Calculated properties

1. amorphous InGaZnO₄ quenched at 270 K/ps, In atom (neighbours O at 2.06, 2.07, 2.09, 2.18 and 2.46 Å; nearest metal In at 3.15 Å; 2.09 Å from the defect) at an O vacancy (charge +1; the missing O was bonded to 2 In and 1 Ga; nearest metals In at 2.0 Å, In at 2.1 Å, Ga at 2.3 Å, Ga at 3.5 Å and In at 3.8 Å): DFT (r2SCAN) (remark: not checked against measurements; a learned potential made the glass; this method's Ga and In couplings were 30 to 70% too small in two measured radicals; the isotropic part lacks core polarization; this form is never the stable one in HSE06) isotropic hyperfine constant A_iso of ¹¹⁵In 241 MHz, ¹¹⁵In A-tensor principal value (smallest by absolute value) 231 MHz, ¹¹⁵In hyperfine coupling tensor principal component (intermediate in magnitude) 232 MHz, principal hyperfine parameter Aii of ¹¹⁵In (largest in magnitude) 260 MHz